When a Ga vacancy near the interface of amorphous Al2O3 on β-Ga2O3(-201) (2.3 Å into the β-Ga2O3 from interface 1) is calculated with r²SCAN (remark: one site in one model; shallow levels aren't counted; includes a wider rearrangement of the stack), the stable charge state q for EF at valence-band maximum of β-Ga₂O₃ is 2 e and the favored defect charge state with the Fermi level at EC of β-Ga₂O₃ is -3 e.